Computed values

formula; symmetry; system; method; remark; result
SnGe3Si2N8; Pm; neutral Sn-on-Si antisite (site 1 of 2), 28-atom cell; PBEsol; -; "calculated max. energy gap near E_F 2.049 eV; calculated energy separation between the highest filled and lowest empty states 2.049 eV"
InGaSb2; P3m1; -; LAK; doubtful: it includes the strain energy of another functional's geometry; E_form -0.3 eV/atom
monoclinic WReSe4; Cm, monoclinic; atomically thin sheet, layer count 1; optB88-vdW; -; work function φ 4.5 eV
ordered InTe0.75S0.25; -; atomically thin sheet; PET-OMAD-S (machine-learned potential); -; enthalpy of mixing from the two-dimensional end members InS and InTe of the same structure type 6.067 meV/atom
ScCu3In2O6; C2/m; (010) surface, 14.8 Å film; HSE06; -; electron affinity 3.1 eV
Ni3Ti-type HfPd3; -; Pd_Hf^{0} defect (site 2 of 2), 32-atom simulation cell, Hf-rich chemical potentials; PBEsol; -; formation enthalpy 4.6 eV
tetragonal Ti3CN2; I4/mmm, tetragonal; (001) facet, film 6.4 angstroms in thickness; LDA; -; density of states within about 0.2 eV of the Fermi energy 0.332 states/eV per atom
Sb4AsTe4Br; -; V_Te^{0} defect (site 1 of 4) in a sheet, 20 atoms per supercell, pure elements as reference; PBEsol; -; formation enthalpy 1.3 eV